Simulation summary

We ran HSE06 on r2SCAN geometries on a Zn atom (bonded to 4 O; 3.74 Å from the defect) at interstitial H (charge -1; as a hydroxyl; nearest metals Zn at 2.3 Å, Zn at 2.7 Å, Zn at 2.7 Å, Ga at 2.8 Å and In at 2.8 Å) in amorphous indium gallium zinc oxide with an atomic ratio of In:Ga:Zn = 1:1:4 (remark: such values missed their lab check; a learned potential made the glass; metals trap two of the electrons, and in HSE06 such forms are almost never as stable as charge +1; includes a lasting rearrangement of the glass) and found that its ⁶⁷Zn quadrupole coupling C_Q (eQV_zz/h) is -13.8 MHz.
We ran PBEsol on r2SCAN geometries on Re diffusing by the vacancy mechanism in nickel monoaluminide (space group Pm-3m, No. 221) (at a Ni lattice site with a paired Ni vacancy, rich limits bounded by the pure elements or by spontaneously forming vacancies, no competing compounds included) (remark: the same calculation in r2SCAN missed its lab check; diffusion in real samples may be far faster) and found that its activation energy of diffusion with equilibrium vacancies, Ni-rich is 4.55 eV and its activation energy of diffusion with equilibrium vacancies, Al-rich is 3.43 eV.